DFT results

| crystal | space group | case | functional | remark | density of states N(E) averaged over approximately E_F ± 0.2 eV [states/eV per atom] |
|---|---|---|---|---|---|
| ZrNi4P2 | No. 136 | (001)-oriented surface, film thickness 8.9 Å | LDA | - | 0.771 |
| Nb2Te | P4/nmm | - | LDA | - | 0.763 |
| Heusler YAu2In | No. 225 | (110)-oriented surface, film thickness 9.7 Å | PBEsol | - | 0.552 |
| CaPd2Sn | - | (100) film, about 8 Å thick (on the ordered crystal's own axes), with Pb for the outermost Sn | vdW-DF3-opt2 | - | 0.567 |
| Zr2AgIn | P4/mmm | (110) surface, 8.8 Å film | HISS | doubtful | 0.920 |
| LaPd2Au | No. 51 | - | vdW-DF | - | 0.299 |
| La4Cu2O | I4/mmm | (100) surface, 7.4 Å film | r²SCAN+rVV10 | - | 1.110 |
| LaZnSi | No. 109 | - | r²SCAN+SOC | - | 0.656 |